DFT results

PdLuGe in #44, r2SCAN structure, axes a < c < b by r2SCAN + spin-orbit coupling + Boltzmann transport with a constant mean free path (remark: not checked against measurements) → transverse orbital magnetoresistance ratio averaged over three axes for field times mean free path of 100 T nm 3.7 %, transverse orbital magnetoresistance ratio averaged over three axes for field times mean free path of 1000 T nm 99 %, ordinary (orbital) longitudinal magnetoresistance averaged over three axes at a field–mean-free-path product of 100 T nm 1.4 %, ordinary (orbital) longitudinal magnetoresistance averaged over three axes at a field–mean-free-path product of 1000 T nm 24 %
Nb7B4C4 in #71, r2SCAN structure, axes a < b < c by LAK + Boltzmann transport with a constant mean free path (remark: not checked against measurements) → transverse orbital magnetoresistance ratio averaged over three axes for field times mean free path of 100 T nm 3.9 %, transverse orbital magnetoresistance ratio averaged over three axes for field times mean free path of 1000 T nm 96 %, ordinary (orbital) longitudinal magnetoresistance averaged over three axes at a field–mean-free-path product of 100 T nm 2.0 %, ordinary (orbital) longitudinal magnetoresistance averaged over three axes at a field–mean-free-path product of 1000 T nm 26 %